tetragonal intermetallic ZrPd8 (I4/mmm) was studied in LAK, where its D(E) averaged from about 0.2 eV below to about 0.2 eV above EF equals 0.803 states/eV per atom.

rhombohedral intermetallic TiMo3 (R-3m) (biaxially strained by +3% in the (11-20) plane) was studied in optB88-vdW, where its D(E) averaged from about 0.2 eV below to about 0.2 eV above EF equals 0.806 states/eV per atom and its Fermi-surface average of vF equals 5.359 10⁵ m/s.

Within GGA-PBEsol, monoclinic intermetallic Y3Zn4Al2 (C2/m) is found to have a D(E) averaged from about 0.2 eV below to about 0.2 eV above EF of 0.653 states/eV per atom.

orthorhombic intermetallic Ag5Pd3Al (Imm2) (biaxially strained by -1.2% in the (010) plane) was studied in r²SCAN, where its D(E) averaged from about 0.2 eV below to about 0.2 eV above EF equals 0.270 states/eV per atom, its energy difference ΔE with respect to the unstrained lattice equals 2.312 meV atom⁻¹ and its mean biaxial stress (tension positive) equals -1.831 GPa.

Within HSE, YScSb (P4/nmm) is found to have a D(E) averaged from about 0.2 eV below to about 0.2 eV above EF of 0.474 states/eV per atom.

orthorhombic intermetallic La2Co4MgZn (Amm2) (lattice parameters set to Sc2Co4MgZn values) was studied in HISS, where its D(E) averaged from about 0.2 eV below to about 0.2 eV above EF equals 0.397 states/eV per atom.

cubic intermetallic UCo4Ga (F-43m) was studied in DFT-LDA, where its D(E) averaged from about 0.2 eV below to about 0.2 eV above EF equals 1.158 states/eV per atom.

Within EV93, monoclinic tungsten tantalum carbide (W2Ta2C3) (C2/m) is found to have a D(E) averaged from about 0.2 eV below to about 0.2 eV above EF of 0.315 states/eV per atom.

TiNbN2 (P4/mmm) was studied in HSE, where its D(E) averaged from about 0.2 eV below to about 0.2 eV above EF equals 0.322 states/eV per atom and its Fermi-surface average of vF equals 11.11 10⁵ m/s.

orthorhombic chromium iron silicide (CrFe2Si3) (Cmmm) was studied in DFT-LDA (remark: doubtful: it relaxed to a cell whose proportions differ from the given one's by over 8%), where its D(E) averaged from about 0.2 eV below to about 0.2 eV above EF equals 0.741 states/eV per atom, its arithmetic mean of the Voigt and Reuss shear moduli equals 102.6 GPa, its Young's modulus (Voigt–Reuss–Hill average) equals 265.2 GPa, its largest local magnetic moment (spin contribution) equals 0.000 μ_B, its ν (Hill average) equals 0.292 and its aggregate compressional wave velocity VP equals 7.995 km/s.

orthorhombic intermetallic Ta3Co5 (Cmmm) was studied in r²SCAN, where its D(E) averaged from about 0.2 eV below to about 0.2 eV above EF equals 0.869 states/eV per atom.

Within HISS, hexagonal intermetallic Y3PdIn5 (P-62m) (uniaxially strained by +0.75% along [1-100]) is found to have a D(E) averaged from about 0.2 eV below to about 0.2 eV above EF of 0.235 states/eV per atom, an energy difference ΔE with respect to the unstrained lattice of 0.474 meV atom⁻¹ and a uniaxial tensile stress (negative in compression) of 0.832 GPa.

monoclinic intermetallic Ru4NiAl5 (C2/m) (uniaxially strained by +3% along [010]) was studied in GGA-PBEsol, where its D(E) averaged from about 0.2 eV below to about 0.2 eV above EF equals 0.542 states/eV per atom, its energy difference ΔE with respect to the unstrained lattice equals 10.51 meV atom⁻¹ and its uniaxial tensile stress (negative in compression) equals 8.657 GPa.

Within r²SCAN-L, orthorhombic intermetallic Pd3Au (Cmmm) is found to have a D(E) averaged from about 0.2 eV below to about 0.2 eV above EF of 1.500 states/eV per atom and a Fermi-surface average of vF of 2.588 10⁵ m/s.

Within r²SCAN, tetragonal intermetallic Pu2Rh2In (P4/mbm) (uniaxially strained by +1.6% along [100]) is found to have a D(E) averaged from about 0.2 eV below to about 0.2 eV above EF of 1.322 states/eV per atom, a spin polarization P close to the Fermi level of 69.35 % and a largest local magnetic moment (spin contribution) of 4.948 μ_B.

Within r²SCAN, tetragonal barium silver silicide (BaAgSi6) (P4/mmm) (lattice parameters set to BaAgGa6 values) is found to have a D(E) averaged from about 0.2 eV below to about 0.2 eV above EF of 0.426 states/eV per atom.

Within GGA-PBEsol, PdSi (C2/m) (on the lattice of NiSi) is found to have a D(E) averaged from about 0.2 eV below to about 0.2 eV above EF of 0.238 states/eV per atom, an arithmetic mean of the Voigt and Reuss shear moduli of 76.36 GPa, a Young's modulus (Voigt–Reuss–Hill average) of 216.7 GPa, a ν (Hill average) of 0.419, an aggregate compressional wave velocity VP of 7.614 km/s and an aggregate shear-wave velocity VS of 2.842 km/s.

Within r²SCAN, tetragonal intermetallic V6WNb (P4/mmm) is found to have a D(E) averaged from about 0.2 eV below to about 0.2 eV above EF of 1.581 states/eV per atom.

V4Pd (Fmmm) (at 4 GPa) was studied in mBEEF, where its D(E) averaged from about 0.2 eV below to about 0.2 eV above EF equals 1.201 states/eV per atom.

tetragonal copper gold gallium selenide (Cu2AuGaSe4) (I-42m) (biaxially strained by +2% in the (100) plane, cell otherwise fixed) was studied in GGA-PBEsol (remark: doubtful: the average over energy may be far from the value at the Fermi level itself, and can even change the other way), where its D(E) averaged from about 0.2 eV below to about 0.2 eV above EF equals 0.632 states/eV per atom.

Within HSE06+D3(BJ), monoclinic SnTiS2Se2 (Cm) (uniaxially strained by -1.6% along [010]) is found to have a D(E) averaged from about 0.2 eV below to about 0.2 eV above EF of 0.113 states/eV per atom, an energy difference ΔE with respect to the unstrained lattice of 2.134 meV atom⁻¹ and a uniaxial tensile stress (negative in compression) of -1.841 GPa.

hexagonal intermetallic Fe3Ir (P63/mmc) (biaxially strained by +1.5% in the (0001) plane) was studied in revTPSS, where its D(E) averaged from about 0.2 eV below to about 0.2 eV above EF equals 1.262 states/eV per atom.

hexagonal HgTe (mercury telluride) (P63/mmc) was studied in GGA-PBEsol, where its D(E) averaged from about 0.2 eV below to about 0.2 eV above EF equals 0.541 states/eV per atom.

tetragonal intermetallic Sc2Zn (I4/mmm) was studied in LAK, where its D(E) averaged from about 0.2 eV below to about 0.2 eV above EF equals 1.149 states/eV per atom and its Fermi-surface average of vF equals 2.110 10⁵ m/s.